beta-CdP2 in P43212, (101) surface, ending in CdP over P, from the bulk band edges by HSE06 hybrid DFT → ionization energy 5.51 eV